DFT results

CdNi2O4 [Fd-3m], -1.5% biaxial strain in the (110) plane by DFT-PBEsol -> DOS within ~0.4 eV of E_F 0.545 states/eV per atom, spin polarization ratio near the Fermi energy 68.85 %, maximum local spin moment 0.730 Bohr magnetons, strain-induced change in total energy 3.305 meV/atom, average in-plane stress (tensile positive) -3.130 GPa
NbPt3S6Se2 [P2/m], (100) biaxial strain, ε = -1% by optB88-vdW (remark: doubtful) -> DOS within ~0.4 eV of E_F 0.345 states/eV per atom, strain-induced change in total energy 2.010 meV/atom
Ti7NiSi8 [Cm] by DFT-PBE -> DOS within ~0.4 eV of E_F 0.513 states/eV per atom
ordered Zr0.5Ti0.5SeS [P3m1] by PBE+D3(BJ) -> DOS within ~0.4 eV of E_F 0.237 states/eV per atom
RhCu5Al6 [Pmmm] by DFT-PBE (remark: doubtful) -> DOS within ~0.4 eV of E_F 0.232 states/eV per atom
Pt2Ge [Pnma] by LDA (VWN) -> DOS within ~0.4 eV of E_F 0.241 states/eV per atom
AlTaTe4 [P-6m2] by TPSS -> DOS within ~0.4 eV of E_F 0.637 states/eV per atom
LaRh3 [R-3m] by DFT-PBE -> DOS within ~0.4 eV of E_F 0.931 states/eV per atom
Mo3AlC2 [P63/mmc], (0001) biaxial strain, ε = +1.2% by DFT-PBEsol -> DOS within ~0.4 eV of E_F 0.711 states/eV per atom, strain-induced change in total energy 4.277 meV/atom, average in-plane stress (tensile positive) 4.572 GPa
Cd8Se7Te [C2/m] by r2SCAN+rVV10 -> DOS within ~0.4 eV of E_F 0.257 states/eV per atom
TaW5N6 [C2/m] by DFT (LDA) -> DOS within ~0.4 eV of E_F 0.379 states/eV per atom
TaTiN2 [P-6] by PW91 -> DOS within ~0.4 eV of E_F 0.362 states/eV per atom
Pb3HfNb2O9 [Cmmm], (100)-plane biaxial strain: +2%, cell clamped out of plane by DFT (LDA) -> DOS within ~0.4 eV of E_F 0.320 states/eV per atom, strain-induced change in total energy 12.87 meV/atom, average in-plane stress (tensile positive) 7.928 GPa
Y2Zn17 [R-3m], under uniaxial strain of +2.4% in the [0001] direction, other dimensions fixed by DFT-PBEsol -> DOS within ~0.4 eV of E_F 0.239 states/eV per atom, strain-induced change in total energy 4.484 meV/atom, uniaxial stress σ (positive in tension) 4.118 GPa
Fe13Mn3 [P4/mmm], (001) biaxial strain, ε = +1.5% by DFT-PBE -> DOS within ~0.4 eV of E_F 1.071 states/eV per atom, spin polarization ratio near the Fermi energy 41.81 %, maximum local spin moment 2.281 Bohr magnetons
ordered W0.5Mo1.5N [Imm2] by DFT-PBE -> DOS within ~0.4 eV of E_F 0.579 states/eV per atom